Sc3InCr2O12 (Amm2) / r2SCAN meta-GGA / mean distance from Sc to its 6 nearest neighbours: 2.141 Å
Ca2Sc3InO8 (Cm) / HSE06 hybrid DFT / mean distance from Sc to its 6 nearest neighbours: 2.135 Å / mean distance from In to its 6 nearest neighbours: 2.192 Å